DFT results

orthorhombic Cs3SbTe4 in Pnma, No. 62 by HSE06 hybrid DFT => calculated VBM–CBM gap 1.45 eV
cubic NiIr2S4 in Fd-3m, No. 227 by r2SCAN meta-GGA => calculated VBM–CBM gap 0.00 eV